DFT results

| formula | symmetry | theory | real part of the dielectric constant at a wavelength of 633 nm | optical dielectric constant (imaginary part, 633 nm) |
|---|---|---|---|---|
| ScFe3Rh4 | P4/mmm | r²SCAN | 7.7 | 35 |